With r2SCAN+rVV10, we obtain for RbY2CuS4 [Cmcm] an electron band mass of 0.67 m0.
Calculations on SnSO4 [Pnma] with r2SCAN+rVV10 with independent particles and HSE06's gap, where absorption reaches 1 per μm (remark: by direct transitions alone, 0.24 eV above the indirect gap) yield a photon energy at α = 1 × 10⁴ cm⁻¹ of 5.51 eV.
Calculations on KBH4 [P6_3mc] with r2SCAN meta-GGA yield a hydrostatic piezoelectric coefficient dh of 2.1 pC/N, a minimum principal piezoelectric strain coefficient for a field along the polar axis of -15.8 pC/N, a maximum shear-mode piezoelectric charge coefficient of 44.5 pC/N and a maximum thickness-shear electromechanical coupling coefficient k² of 20.8 %.
Calculations on Th3Sb2Te [I4/mmm] with r2SCAN+rVV10 yield a theoretical density of 9.30 g/cc, an energy relative to the most stable decomposition products of 29 meV atom⁻¹, a cohesive energy of 5.69 eV atom⁻¹ and a Fermi-level density of states of 0.76 per eV per atom.